{"formula": "NbV", "sg": "Cmmm, no. 65", "xc": "GGA-PBE", "longest distance from Nb to its first shell of neighbours [Å]": 3.209}